DFT results

Within r2SCAN, monoclinic Bi2OF4 (space group C2/c, no. 15) is found to have an average volume per atom of 14 A^3/atom.